Computed values

* amorphous InGaZnO4 cooled from the melt at 3 K/ps, O atom (neighbours Ga at 2.02 Å (which has 5 O), In at 2.12 Å (5 O), In at 2.18 Å (6 O), Zn at 2.20 Å (5 O)), quenched, defect-free, sample ID 3, 1 eV broadening applied, energy calibrant: measured ZnO peak: r2SCAN with a full core hole (remark: not checked against measurements; a learned potential made the glass) X-ray absorption cross-section σ at O K-edge peak 1 of 3 0.99 Mb, O K-edge XAS intensity at the top of peak 2 of 3 (as a cross section) 0.83 Mb, O K-edge XANES peak cross-section (peak 3 of 3) 0.88 Mb
* bare Co(0001) surface, reaction Ru(EtCp)2 → C14H17Ru* + H* (by C-H scission; Ru(EtCp)2 = bis(ethylcyclopentadienyl)ruthenium) at a full inhibitor layer of 3-hexyne (bound by hexyne → C6H9* + ½ H2; 3.4 per nm²), less one molecule per cell,, cell footprint 1.47 nm²: r2SCAN+rVV10 partial charge of the reacting Co atom at the transition state from Bader analysis 0.10 e, partial charge of the reacting C atom at the transition state from Bader analysis -0.28 e, partial charge of the reacting H atom at the transition state from Bader analysis -0.08 e
* tBuNH2 adsorbed on bare Ge(100), with buckled dimers (p(2×2)), molecular adsorption, coverage 0.78 nm⁻²: rev-vdW-DF2//r2SCAN+rVV10 (remark: the same calculation in r2SCAN+rVV10 missed its lab check) adsorption energy, negative when adsorption is favourable -1.25 eV
* amorphous In-Ga-Zn oxide (In:Ga:Zn = 2:2:1), O atom (of a hydroxyl; neighbours Ga at 1.99 Å (which has 4 O), In at 2.24 Å (6 O), In at 2.25 Å (6 O); H at 0.988 Å; 0.99 Å from the defect) at interstitial H (charge +1; as a hydroxyl; nearest metals In at 2.6 Å, Ga at 2.6 Å, In at 2.7 Å, Ga at 2.7 Å and Ga at 3.0 Å), 1 eV broadening, energy scale calibrated to ZnO's measured peak: LAK with a full core hole on r2SCAN geometries (remark: such values missed their lab check; a learned potential made the glass) onset energy of the oxygen K-edge NEXAFS spectrum at the 0.25 Mb level 534.12 eV, E_centroid (O K-edge XAS, 528–548 eV) 539.45 eV, E_peak (O K-edge XAS, peak 1 of 2) 536.1 eV, energy position of oxygen K-edge XANES peak 2 of 2 539.5 eV
* bare Mo(110), ordered monolayer of the amine C4H11N (R-NH2 → RNH2*, R = butyl), 4.09 molecules per nm², 2 per cell: optB88-vdW on rev-vdW-DF2 geometries (remark: this kind of calculation missed its lab check; such changes were mostly too negative; noisy by about 0.05 eV) work function change upon coating -2.50 eV
* TiNi2Cu (Pmmn), (001) top surface, current along [100], single crystal with fully diffuse surfaces, with the a axis shorter than b: r2SCAN + a Boltzmann size-effect model (remark: not checked against measurements; its bulk resistivity comes from a calculation that missed its lab check) ρ(295 K) of a square wire, w = h = 5 nm 29.4 μΩ·cm, ρ(295 K) of a square wire, w = h = 10 nm 19.4 μΩ·cm, ρ(295 K) of a square wire, w = h = 20 nm 14.5 μΩ·cm
* single Rh impurity in hydrogenated a-SiC with 42% H, charge state +3, EF at midgap, averaged over the lowest-energy site of each cell: r2SCAN+rVV10 on r2SCAN geometries (remark: not checked against measurements; the glass is a bond-switching model; charge or spin leaves the guest in some cells) heat of solution relative to bulk Rh 5.52 eV, formation energy with μ_Rh set to the energy of an isolated Rh atom -0.26 eV
* periodic (001) heterostructure of rutile-structured TiO2 and SiO2, 5/1 cation-layer stacking, stress-free C2/m structure, ideal rutile axes, a ≤ b, monodomain, clamped-cell response at 0 K: LDA (remark: the same calculation in r2SCAN+rVV10 missed its lab check; undoped rutile TiO2 comes out much too soft) lowest principal value of the static dielectric constant κ 73.9, middle eigenvalue of the static dielectric tensor 79.1, static dielectric constant εs (largest principal component) 123
* Bi_2 cluster on monolayer WSe2, before reaction with the surface: rev-vdW-DF2 (remark: the same calculation in r2SCAN+rVV10 missed its lab check) energy of the heaped or upright form less the flat-lying form 0.11 eV
* interstitial O in amorphous In-Ga-Zn oxide (In:Ga:Zn = 3:2:1), at a site where it rests at charge 0 as a peroxide ion, with O bonded to Ga at 1.91 Å, In at 2.16 Å, and O bonded to Zn at 1.98 Å, Ga at 2.01 Å: HISS (remark: a learned potential made the glass; not checked against measurements, and a related check on crystals missed; one site in one model) transition level ε(0/2-) measured down from the CBM 1.28 eV, transition level ε(0/2-) measured from the VBM 2.13 eV
* (101) face of alpha-cristobalite SiO2 carrying 4.9 hydroxyls per square nanometre as single silanols, C atom (in C8H11O2Si; bonded to 3 H and O; one of 2 alike) of the adsorbed product of the step O-H* + SiPh(OMe)3 → O-SiPh(OMe)2* + MeOH, at a coverage of 0.61/nm²: r2SCAN ΔSCF on r2SCAN+rVV10 geometries (remark: not checked against measurements; the product may have lower forms) core-level C 1s binding-energy shift (relative to C bonded to 3 H and O in gaseous SiPh(OMe)3) 0.02 eV, initial-state part of the C 1s shift (relative to C bonded to 3 H and O in gaseous SiPh(OMe)3) 0.70 eV, final-state (screening) part of the C 1s shift (relative to C bonded to 3 H and O in gaseous SiPh(OMe)3) -0.68 eV
* am-Ga2O3, O atom (bonded to 3 Ga; 2.65 Å from the defect) at interstitial H (charge -1; as H on metal; nearest metals Ga at 1.6 Å, Ga at 2.5 Å, Ga at 2.6 Å, Ga at 2.8 Å and Ga at 3.7 Å): r2SCAN (remark: not checked against measurements; a learned potential made the glass; usually not the lowest form at this charge; includes a lasting rearrangement of the glass; without the cell's charged background, about 0.2 eV higher per unit of positive charge; with the core hole its sign may differ) initial-state O 1s core-level shift (CLS) from the mean O binding energy in the defect-free film 0.22 eV, O 1s BE shift (initial state only, same atom, defective minus pristine) -0.51 eV